Calculated properties

With r2SCAN+rVV10, we obtain for the W-on-S substitutional defect in suspended monolayer 2H-WS₂ subjected to 2% equibiaxial tension (remark: such values missed their lab check) a (+1/0) defect level above the top of the valence band of 0.38 eV, a (+1/0) defect level below the bottom of the conduction band of 1.09 eV, a (+1/0) transition level referenced to vacuum of -5.44 eV, a (0/-1) defect level above the top of the valence band of 1.45 eV, a (0/-1) defect level below the bottom of the conduction band of 0.02 eV and a (0/-1) transition level referenced to vacuum of -4.37 eV.
Calculations on As at the Cd position (As_Cd) in cadmoselite (CdSe) with r2SCAN+rVV10 with HSE06 band edges + a polaron self-interaction correction (remark: spin-orbit coupling matters here, and is left out) yield a (+1/0) defect level above the top of the valence band of 1.44 eV and a (+1/0) defect level below the bottom of the conduction band of 0.15 eV.
Calculations on the Mg–Sn complex (Mg_Si–Sn_Si) in alpha-quartz SiO₂ (net spin 2 μB at charge +2 and 1 μB at charge +1, in a metastable form at charge +1) with HSE06 (remark: it has rearranged away from the named sites; the same atoms are lower as another defect) yield a (+2/+1) defect level above the top of the valence band of 0.40 eV and a (+2/+1) defect level below the bottom of the conduction band of 7.42 eV.
Calculations on interstitial Ni in 4H-SiC (P63mc) with r2SCAN with HSE06 band edges (remark: a lower state may be missing; less sure for a partly filled d or f shell; a charge may not be stable; the host's gap may be too narrow) yield a (+2/+1) defect level above the top of the valence band of 0.29 eV and a (+2/+1) defect level below the bottom of the conduction band of 2.85 eV.
Calculations on B on Hf's site in HfO2 (Pca21) with HSE06 (remark: a charge may not be stable; the carriers may be the host's own; the host's gap may be too narrow; not checked against measurements) yield a (+3/+2) defect level above the top of the valence band of 0.71 eV, a (+3/+2) defect level below the bottom of the conduction band of 5.37 eV, a (+2/+1) defect level above the top of the valence band of 0.76 eV and a (+2/+1) defect level below the bottom of the conduction band of 5.31 eV.
With DD-r2SCAN, we obtain for Te at the O position (Te_O) in beta-Ga₂O₃ (C2/m) (on the O site with 3 Ga neighbours at a mean 1.91 Å, net spin 0 μB at charge +4 and 1 μB at charge +3) (remark: the same atoms are lower as another defect; one charge is never the lowest (negative U); an unsure charge correction) a (+4/+3) defect level above the top of the valence band of 2.58 eV and a (+4/+3) defect level below the bottom of the conduction band of 2.96 eV.
With r2SCAN, we obtain for Au on Ga's site in wurtzite GaN (P63mc) (in its lowest form at each charge) (remark: not checked against measurements) a (+1/0) defect level above the top of the valence band of 0.52 eV, a pressure coefficient of the (+1/0) transition level relative to the valence band maximum of -1 meV/GPa and a pressure coefficient of EC − ε(+1/0) of 37 meV/GPa.
Calculations on Hf at the Sr position (Hf_Sr) in cubic perovskite SrTiO₃ with r2SCAN with HSE06 band edges + a hydrogenic model with r2SCAN's band mass (remark: spin-orbit coupling matters here, and is left out; less sure for a partly filled d or f shell; the host's gap is unsure) yield a (+2/+1) defect level above the top of the valence band of 3.33 eV, a (+2/+1) defect level below the bottom of the conduction band of 0.00 eV, a (+1/0) defect level above the top of the valence band of 3.33 eV and a (+1/0) defect level below the bottom of the conduction band of 0.00 eV.
Calculations on the Ru interstitial (Ruᵢ) in orthorhombic Ta₃N₅ with HSE06 (remark: a lower state may be missing; less sure for a partly filled d or f shell; a charge may not be stable; an unsure finite-size correction; this method missed its lab check) yield a (+5/+4) defect level above the top of the valence band of 0.15 eV and a (+5/+4) defect level below the bottom of the conduction band of 2.12 eV.
Calculations on the Pt interstitial (Ptᵢ) in bixbyite In₂O₃ (Ia3̄) with r2SCAN with HSE06 band edges (remark: a lower state may be missing; spin-orbit coupling matters here, and is left out; less sure for a partly filled d or f shell; an unsure finite-size correction; a charge may not be stable; the host's gap may be too narrow) yield a (+4/+3) defect level above the top of the valence band of 1.31 eV, a (+4/+3) defect level below the bottom of the conduction band of 1.30 eV, a (+3/+2) defect level above the top of the valence band of 1.50 eV and a (+3/+2) defect level below the bottom of the conduction band of 1.11 eV.
With HSE06, we obtain for Ta at the Si position (Ta_Si) in zincblende GeSi (remark: spin-orbit coupling matters here, and is left out; less sure for a partly filled d or f shell) a (+1/0) defect level above the top of the valence band of 0.42 eV, a (+1/0) defect level below the bottom of the conduction band of 0.68 eV, a (0/-1) defect level above the top of the valence band of 0.76 eV and a (0/-1) defect level below the bottom of the conduction band of 0.33 eV.
Calculations on Si at the O position (Si_O) in rhombohedral LiNbO₃ (R3c) with DD-RSH-CAM yield a (-1/-2) defect level above the top of the valence band of 5.85 eV and a (-1/-2) defect level below the bottom of the conduction band of 0.44 eV.
Calculations on O2 on Se's site in free-standing monolayer GaSe with r2SCAN+rVV10 with spin–orbit coupling (remark: depends on the cell's size; such values missed their lab check) yield a (0/-1) defect level above the top of the valence band of 2.61 eV, a (0/-1) defect level below the bottom of the conduction band of -0.04 eV, a (0/-1) transition level referenced to vacuum of -3.45 eV, a (-1/-2) defect level above the top of the valence band of 3.09 eV, a (-1/-2) defect level below the bottom of the conduction band of -0.52 eV and a (-1/-2) transition level referenced to vacuum of -2.97 eV.
Calculations on Se at the N position (Se_N) in beta-Si₃N₄ (P6₃/m) (on the N site with 3 Si neighbours at a mean 1.73 Å, net spin 0 μB at charge +1 and 1 μB at charge 0, in a metastable form at charge +1) with HSE06 (remark: one charge is never the lowest (negative U)) yield a (+1/0) defect level above the top of the valence band of 3.91 eV and a (+1/0) defect level below the bottom of the conduction band of 1.85 eV.
Calculations on interstitial Ta in zinc-blende InAs (F-43m) with DD-RSH-CAM + a hydrogenic model with r2SCAN's band mass (remark: a lower state may be missing; spin-orbit coupling matters here, and is left out; less sure for a partly filled d or f shell; this method missed its lab check) yield a (+3/+2) defect level above the top of the valence band of 0.51 eV, a (+3/+2) defect level below the bottom of the conduction band of 0.03 eV, a (+2/+1) defect level above the top of the valence band of 0.52 eV, a (+2/+1) defect level below the bottom of the conduction band of 0.01 eV, a (+1/0) defect level above the top of the valence band of 0.53 eV and a (+1/0) defect level below the bottom of the conduction band of 0.00 eV.
With r2SCAN with HSE06 band edges, we obtain for Pt at the Zr position (Pt_Zr) in m-ZrO₂ (remark: spin-orbit coupling matters here, and is left out; less sure for a partly filled d or f shell; an unsure finite-size correction; the host's gap may be too narrow) a (-2/-4) defect level above the top of the valence band of 4.45 eV and a (-2/-4) defect level below the bottom of the conduction band of 0.76 eV.
With r2SCAN+rVV10 with spin–orbit coupling, we obtain for freestanding 1T-HfSe₂ monolayer with one Bi adatom (remark: its spin or shape changed in this method; such values missed their lab check) a (+2/+1) defect level above the top of the valence band of -0.42 eV, a (+2/+1) defect level below the bottom of the conduction band of 1.20 eV, a (+2/+1) transition level referenced to vacuum of -6.13 eV, a (+1/0) defect level above the top of the valence band of 0.62 eV, a (+1/0) defect level below the bottom of the conduction band of 0.16 eV and a (+1/0) transition level referenced to vacuum of -5.10 eV.
With G0W0@r2SCAN + r2SCAN relaxation energies, we obtain for As at the O position (As_O) in orthorhombic Hf1 O4 Zr1 (Cmmm) (on the 4g site with 1 Hf + 2 Zr neighbours at a mean 2.10 Å) (remark: the host's gap may be too narrow; not converged with the cell's size; not checked against measurements) a (+3/-1) defect level above the top of the valence band of 3.32 eV.
Calculations on an extra In atom in amorphous Si2N2O (mean over cells' lowest sites) with HSE06 on r2SCAN geometries (remark: not checked against measurements; a learned potential made the glass; charge or spin leaves the guest in some cells; the guest binds to a flaw of the glass in some cells) yield a (+1/0) defect level above the top of the valence band of 3.18 eV.
With r2SCAN, we obtain for amorphous gallium zinc oxide (1:1 Ga:Zn) with one O replaced by N (at an O site originally bonded to Ga at 1.83 Å, Ga at 1.88 Å, Zn at 1.99 Å) (remark: a learned potential made the glass; not checked against measurements, and a related check on crystals missed; one site in one model) a (+1/-1) defect level above the top of the valence band of 0.73 eV.
With r2SCAN+rVV10 with HSE06 band edges, we obtain for Zr at the W position (Zr_W) in 2H-WSe₂ (remark: less sure for a partly filled d or f shell; a lower state may be missing) a (0/-1) defect level above the top of the valence band of 0.33 eV and a (0/-1) defect level below the bottom of the conduction band of 1.18 eV.
With r2SCAN+rVV10 with HSE06 band edges + a hydrogenic model with r2SCAN's band mass, we obtain for B at the Te position (B_Te) in cubic ZnTe (remark: spin-orbit coupling matters here, and is left out) a (0/-1) defect level above the top of the valence band of 0.07 eV and a (0/-1) defect level below the bottom of the conduction band of 2.25 eV.
Calculations on Os on Mg's site in MgO (Fm-3m) (in its lowest form at each charge) with HSE06 (remark: not checked against measurements) yield a (+2/+1) defect level above the top of the valence band of 2.50 eV, a pressure coefficient of the (+2/+1) transition level relative to the valence band maximum of -18 meV/GPa and a pressure coefficient of EC − ε(+2/+1) of 82 meV/GPa.
Calculations on Re on Si's site in diamond cubic Si (Fd-3m) (net spin 2 μB at charge +1 and 1 μB at charge 0) with r2SCAN (remark: one charge would lose its carrier to a band; this method missed its lab check) yield a (+1/0) defect level above the top of the valence band of -0.14 eV and a (+1/0) defect level below the bottom of the conduction band of 0.92 eV. Measurements on Si (Fd-3m) find a defect level below the conduction band of 0.35 eV (single crystal, for Re, donor, DLTS).